Calculated properties

In-Ga-O in the amorphous phase (In:Ga at. ratio 1:1), In atom (neighbours O at 2.06, 2.11, 2.14, 2.17 and 2.30 Å; nearest metal Ga at 2.92 Å; 2.34 Å from the defect) at an O vacancy (charge +1; the missing O was bonded to 3 In and 1 Ga; nearest metals Ga at 2.1 Å, In at 2.1 Å, In at 2.3 Å, In at 2.5 Å and Ga at 3.3 Å) / HSE06 on r2SCAN geometries (remark: a learned potential made the glass; this form is never the stable one in HSE06) / atomic s spin population ρs in the PAW sphere: 0.012 electrons / p component of the local spin magnetization in the PAW sphere: 0.009 electrons / d spin density integrated over the atom's PAW sphere: 0.004 electrons
InGaZnO4 in a low-density amorphous state at 5.24 g/cm³, In atom (neighbours O at 2.11, 2.12, 2.12, 2.22 and 2.24 Å; nearest metal Ga at 3.35 Å; 4.34 Å from the defect) at an O vacancy (charge +1; the missing O was bonded to 1 In, 1 Ga and 2 Zn; nearest metals In at 1.9 Å, Zn at 2.3 Å, Zn at 2.4 Å, Ga at 2.7 Å and Zn at 3.6 Å) / LAK on r2SCAN geometries (remark: a learned potential made the glass; this form is never the stable one in HSE06) / atomic s spin population ρs in the PAW sphere: 0.002 electrons / p component of the local spin magnetization in the PAW sphere: 0.000 electrons / d spin density integrated over the atom's PAW sphere: 0.000 electrons
a-InGaZnO (In:Ga:Zn = 1:4:1), Ga atom (neighbours O at 1.86, 1.89, 1.90 and 1.95 Å; nearest metal Ga at 2.90 Å; 2.39 Å from the defect) at an O vacancy holding one H (charge 0; as H on metal; the missing O was bonded to 1 In and 3 Ga; nearest metals Ga at 1.8 Å, Ga at 2.0 Å, Ga at 2.4 Å, In at 2.5 Å and Ga at 3.3 Å) / HSE06 on r2SCAN geometries (remark: a learned potential made the glass; this form is never the stable one in HSE06) / atomic s spin population ρs in the PAW sphere: 0.018 electrons / p component of the local spin magnetization in the PAW sphere: 0.030 electrons / d spin density integrated over the atom's PAW sphere: 0.016 electrons
Ga-Zn-O in the amorphous phase (Ga:Zn at. ratio 1:2), O atom (neighbours Ga at 1.78 Å (which has 3 O), Zn at 1.93 Å (4 O), Zn at 1.99 Å (4 O); 2.95 Å from the defect) at an O vacancy (charge +1; the missing O was bonded to 2 Ga and 1 Zn; nearest metals Ga at 1.7 Å, Ga at 1.7 Å, Zn at 2.2 Å, Zn at 2.7 Å and Zn at 3.6 Å) / LAK on r2SCAN geometries (remark: a learned potential made the glass; this form is never the stable one in HSE06) / atomic s spin population ρs in the PAW sphere: 0.003 electrons / p component of the local spin magnetization in the PAW sphere: 0.061 electrons
In-Zn-O in the amorphous phase (In:Zn at. ratio 1:1), O atom (neighbours Zn at 2.14 Å (which has 4 O), In at 2.22 Å (5 O), In at 2.26 Å (6 O), In at 2.28 Å (6 O); 3.08 Å from the defect) at an O vacancy (charge +1; the missing O was bonded to 4 In; nearest metals In at 1.9 Å, In at 2.2 Å, In at 2.7 Å, In at 2.7 Å and Zn at 3.1 Å) / LAK on r2SCAN geometries (remark: a learned potential made the glass; it may ionize in a larger cell; this form is never the stable one in HSE06) / atomic s spin population ρs in the PAW sphere: 0.005 electrons / p component of the local spin magnetization in the PAW sphere: 0.050 electrons
Ga-Zn-O in the amorphous phase (Ga:Zn at. ratio 5:1), H atom (neighbours Ga at 1.55 Å (which has 3 O); nearest O at 2.71 and 2.76 Å) at an O vacancy holding one H (charge 0; as H on metal; the missing O was bonded to 3 Ga; nearest metals Ga at 1.9 Å, Ga at 1.9 Å, Ga at 2.0 Å, Ga at 3.6 Å and Zn at 3.7 Å) / HSE06 on r2SCAN geometries (remark: a learned potential made the glass; this form is never the stable one in HSE06) / atomic s spin population ρs in the PAW sphere: 0.024 electrons
amorphous In-Ga-Zn oxide (In:Ga:Zn = 3:2:1), In atom (neighbours O at 2.08, 2.09, 2.12, 2.16 and 2.17 Å; nearest metal In at 3.28 Å; 4.8 Å from the defect) at an O vacancy (charge +1; the missing O was bonded to 3 In; nearest metals In at 2.1 Å, In at 2.4 Å, In at 3.2 Å, In at 3.3 Å and Ga at 3.5 Å) / LAK on r2SCAN geometries (remark: a learned potential made the glass; it may ionize in a larger cell; this form is never the stable one in HSE06) / atomic s spin population ρs in the PAW sphere: 0.009 electrons / p component of the local spin magnetization in the PAW sphere: 0.003 electrons / d spin density integrated over the atom's PAW sphere: 0.001 electrons
a-InGaZnO (In:Ga:Zn = 1:2:1), In atom (neighbours O at 2.04, 2.10, 2.15, 2.16 and 2.20 Å; nearest metal Ga at 3.01 Å; 3.77 Å from the defect) at an O vacancy (charge +1; the missing O was bonded to 1 Ga and 3 Zn; nearest metals Zn at 1.8 Å, Zn at 1.8 Å, Zn at 2.1 Å, Ga at 2.7 Å and In at 3.5 Å) / r2SCAN (remark: a learned potential made the glass; it may ionize in a larger cell; this form is never the stable one in HSE06) / atomic s spin population ρs in the PAW sphere: 0.004 electrons / p component of the local spin magnetization in the PAW sphere: 0.000 electrons / d spin density integrated over the atom's PAW sphere: 0.000 electrons
In-Zn-O in the amorphous phase (In:Zn at. ratio 1:5), H atom (neighbours Zn at 1.67 Å (which has 4 O), Zn at 1.72 Å (3 O); nearest O at 2.33 and 2.37 Å) at interstitial H (charge 0; as H on metal; nearest metals Zn at 1.7 Å, Zn at 1.7 Å, Zn at 2.5 Å, Zn at 2.9 Å and Zn at 3.0 Å) / LAK on r2SCAN geometries (remark: a learned potential made the glass; the structure isn't a minimum in HSE06; this form is never the stable one in HSE06) / atomic s spin population ρs in the PAW sphere: 0.139 electrons
Ga-Zn-O in the amorphous phase (Ga:Zn at. ratio 1:5), O atom (neighbours Zn at 1.98 Å (which has 4 O), Zn at 1.99 Å (4 O), Zn at 2.13 Å (4 O), Zn at 2.15 Å (4 O); H at 2.27 Å; 2.27 Å from the defect) at interstitial H (charge 0; as H on metal; nearest metals Zn at 1.7 Å, Zn at 1.8 Å, Zn at 2.4 Å, Zn at 2.7 Å and Zn at 3.4 Å) / HSE06 on r2SCAN geometries (remark: a learned potential made the glass; the structure isn't a minimum in HSE06; this form is never the stable one in HSE06) / atomic s spin population ρs in the PAW sphere: 0.006 electrons / p component of the local spin magnetization in the PAW sphere: 0.119 electrons
In-Zn-O in the amorphous phase (In:Zn at. ratio 5:1), In atom (neighbours O at 2.05, 2.14, 2.20, 2.26 and 2.32 Å; nearest metal In at 3.29 Å; 3.48 Å from the defect) at an O vacancy (charge +1; the missing O was bonded to 3 In; nearest metals In at 2.3 Å, In at 2.4 Å, In at 2.8 Å, In at 3.0 Å and In at 3.2 Å) / r2SCAN (remark: a learned potential made the glass; it may ionize in a larger cell; this form is never the stable one in HSE06) / atomic s spin population ρs in the PAW sphere: 0.005 electrons / p component of the local spin magnetization in the PAW sphere: 0.000 electrons / d spin density integrated over the atom's PAW sphere: 0.000 electrons
Ga-Zn-O in the amorphous phase (Ga:Zn at. ratio 1:1), Ga atom (neighbours O at 1.81, 1.84, 1.84 and 1.85 Å; nearest metal Ga at 2.97 Å; 3.82 Å from the defect) at an O vacancy (charge +1; the missing O was bonded to 2 Ga and 1 Zn; nearest metals Ga at 1.8 Å, Ga at 1.9 Å, Zn at 2.6 Å, Ga at 3.5 Å and Ga at 3.8 Å) / r2SCAN (remark: a learned potential made the glass; this form is never the stable one in HSE06) / atomic s spin population ρs in the PAW sphere: -0.001 electrons / p component of the local spin magnetization in the PAW sphere: -0.002 electrons / d spin density integrated over the atom's PAW sphere: 0.002 electrons
amorphous In-Ga-Zn oxide (In:Ga:Zn = 1:1:4), Ga atom (neighbours O at 1.81, 1.83 and 1.85 Å; nearest metal Zn at 2.80 Å; 1.88 Å from the defect) with the most spin in its sphere at an O vacancy (charge +1; the missing O was bonded to 1 Ga and 2 Zn; nearest metals Zn at 1.8 Å, Ga at 1.9 Å, Zn at 2.3 Å, Zn at 3.5 Å and Zn at 3.6 Å) / LAK on r2SCAN geometries (remark: a learned potential made the glass; this form is never the stable one in HSE06) / atomic s spin population ρs in the PAW sphere: 0.052 electrons / p component of the local spin magnetization in the PAW sphere: 0.080 electrons / d spin density integrated over the atom's PAW sphere: 0.010 electrons
a-InGaZnO (In:Ga:Zn = 2:1:2), In atom (neighbours O at 2.16, 2.20, 2.21 and 2.21 Å; nearest metal Zn at 3.07 Å; 1.97 Å from the defect) with the most spin in its sphere at an O vacancy (charge +1; the missing O was bonded to 3 In and 1 Zn; nearest metals In at 2.0 Å, Zn at 2.1 Å, In at 2.2 Å, In at 2.6 Å and Zn at 3.6 Å) / HSE06 on r2SCAN geometries (remark: a learned potential made the glass; this form is never the stable one in HSE06) / atomic s spin population ρs in the PAW sphere: 0.134 electrons / p component of the local spin magnetization in the PAW sphere: 0.087 electrons / d spin density integrated over the atom's PAW sphere: 0.004 electrons
amorphous Ga2O3 (a-Ga2O3), Ga atom (neighbours O at 1.85, 1.90, 1.98 and 2.24 Å; nearest metal Ga at 3.00 Å; 1.95 Å from the defect) with the most spin in its sphere at an O vacancy (charge +1; the missing O was bonded to 3 Ga; nearest metals Ga at 1.7 Å, Ga at 2.0 Å, Ga at 2.3 Å, Ga at 3.3 Å and Ga at 3.3 Å) / LAK on r2SCAN geometries (remark: a learned potential made the glass; this form is never the stable one in HSE06) / atomic s spin population ρs in the PAW sphere: 0.081 electrons / p component of the local spin magnetization in the PAW sphere: 0.086 electrons / d spin density integrated over the atom's PAW sphere: 0.012 electrons
In-Zn-O in the amorphous phase (In:Zn at. ratio 2:1), H atom (neighbours Zn at 1.80 Å (which has 4 O), In at 2.29 Å (5 O), In at 2.41 Å (4 O); nearest O at 2.33 and 2.47 Å) with the most spin in its sphere at an O vacancy holding two H (charge +1; as two H on metals; the missing O was bonded to 3 In and 1 Zn; nearest metals In at 2.2 Å, In at 2.2 Å, In at 2.5 Å, Zn at 2.6 Å and In at 3.3 Å) / HSE06 on r2SCAN geometries (remark: a learned potential made the glass; the structure isn't a minimum in HSE06; this form is never the stable one in HSE06) / atomic s spin population ρs in the PAW sphere: 0.238 electrons
a-InGaZnO (In:Ga:Zn = 1:3:2), O atom (neighbours Ga at 1.83 Å (which has 4 O), Zn at 1.91 Å (4 O), In at 2.16 Å (5 O); 2.75 Å from the defect) at an O vacancy holding two H (charge +1; as two H on metals; the missing O was bonded to 1 In, 1 Ga and 2 Zn; nearest metals Ga at 1.7 Å, Zn at 1.9 Å, Zn at 2.3 Å, In at 2.8 Å and Zn at 3.5 Å) / HSE06 on r2SCAN geometries (remark: a learned potential made the glass; this form is never the stable one in HSE06) / atomic s spin population ρs in the PAW sphere: 0.001 electrons / p component of the local spin magnetization in the PAW sphere: 0.017 electrons
a-InGaZnO (In:Ga:Zn = 5:1:6), H atom (neighbours Zn at 1.65 Å (which has 3 O), In at 1.88 Å (5 O); nearest O at 2.44 and 2.66 Å) at an O vacancy holding one H (charge 0; as H on metal; the missing O was bonded to 1 In and 3 Zn; nearest metals Zn at 1.9 Å, Zn at 2.0 Å, In at 2.2 Å, Zn at 2.2 Å and Zn at 3.1 Å) / r2SCAN (remark: a learned potential made the glass; it may ionize in a larger cell; this form is never the stable one in HSE06) / atomic s spin population ρs in the PAW sphere: 0.007 electrons
In-Ga-O in the amorphous phase (In:Ga at. ratio 1:5), Ga atom (neighbours O at 1.81, 1.86, 1.88 and 1.89 Å; nearest metal Ga at 3.04 Å; 4.7 Å from the defect) at an O vacancy (charge +1; the missing O was bonded to 3 Ga; nearest metals Ga at 1.5 Å, Ga at 2.4 Å, Ga at 2.7 Å, Ga at 2.8 Å and Ga at 3.1 Å) / HSE06 on r2SCAN geometries (remark: a learned potential made the glass; it may ionize in a larger cell; this form is never the stable one in HSE06) / atomic s spin population ρs in the PAW sphere: 0.010 electrons / p component of the local spin magnetization in the PAW sphere: 0.006 electrons / d spin density integrated over the atom's PAW sphere: 0.001 electrons
amorphous In-Ga oxide (In:Ga = 3:1), O atom (neighbours In at 2.12 Å (which has 5 O), In at 2.21 Å (5 O), In at 2.34 Å (5 O), In at 2.36 Å (6 O); 3.26 Å from the defect) at an O vacancy (charge +1; the missing O was bonded to 1 In and 2 Ga; nearest metals Ga at 1.7 Å, In at 2.1 Å, Ga at 2.4 Å, Ga at 2.7 Å and Ga at 3.5 Å) / r2SCAN (remark: a learned potential made the glass; this form is never the stable one in HSE06) / atomic s spin population ρs in the PAW sphere: 0.005 electrons / p component of the local spin magnetization in the PAW sphere: 0.049 electrons
In-Zn-O in the amorphous phase (In:Zn at. ratio 1:3), Zn atom (neighbours O at 1.97, 2.01, 2.02 and 2.03 Å; H at 1.74 Å; nearest metal Zn at 2.86 Å; 1.74 Å from the defect) at interstitial H (charge 0; as H on metal; nearest metals Zn at 1.7 Å, Zn at 1.8 Å, Zn at 2.5 Å, Zn at 2.8 Å and Zn at 2.8 Å) / HSE06 on r2SCAN geometries (remark: a learned potential made the glass; the structure isn't a minimum in HSE06; this form is never the stable one in HSE06) / atomic s spin population ρs in the PAW sphere: -0.012 electrons / p component of the local spin magnetization in the PAW sphere: 0.004 electrons / d spin density integrated over the atom's PAW sphere: 0.066 electrons
amorphous In-Ga-Zn oxide (In:Ga:Zn = 10:1:1), Ga atom (neighbours O at 1.80, 1.83 and 1.84 Å; nearest metal Ga at 3.06 Å; 1.93 Å from the defect) with the most spin in its sphere at an O vacancy (charge +1; the missing O was bonded to 2 Ga and 1 Zn; nearest metals Ga at 1.8 Å, Ga at 1.9 Å, Zn at 2.1 Å, Ga at 3.2 Å and In at 3.5 Å) / r2SCAN (remark: a learned potential made the glass; it may ionize in a larger cell; this form is never the stable one in HSE06) / atomic s spin population ρs in the PAW sphere: 0.036 electrons / p component of the local spin magnetization in the PAW sphere: 0.054 electrons / d spin density integrated over the atom's PAW sphere: 0.012 electrons
Ga-Zn-O in the amorphous phase (Ga:Zn at. ratio 2:1), O atom (neighbours Ga at 1.89 Å (which has 4 O), Ga at 1.90 Å (3 O), Ga at 2.05 Å (6 O), Ga at 2.34 Å (5 O); 3.51 Å from the defect) at an O vacancy holding one H (charge 0; as H on metal; the missing O was bonded to 3 Ga; nearest metals Ga at 1.6 Å, Ga at 2.1 Å, Ga at 2.1 Å, Zn at 3.4 Å and Ga at 3.5 Å) / LAK on r2SCAN geometries (remark: a learned potential made the glass; this form is never the stable one in HSE06) / atomic s spin population ρs in the PAW sphere: 0.004 electrons / p component of the local spin magnetization in the PAW sphere: 0.043 electrons
a-InGaZnO (In:Ga:Zn = 3:1:2), H atom (neighbours Zn at 1.84 Å (which has 4 O), In at 2.31 Å (5 O); nearest O at 2.17 and 2.40 Å) with the most spin in its sphere at interstitial H (charge 0; as H on metal; nearest metals Zn at 1.8 Å, In at 2.3 Å, In at 2.8 Å, Zn at 3.0 Å and Ga at 3.1 Å) / r2SCAN (remark: a learned potential made the glass; the structure isn't a minimum in HSE06; this form is never the stable one in HSE06) / atomic s spin population ρs in the PAW sphere: 0.266 electrons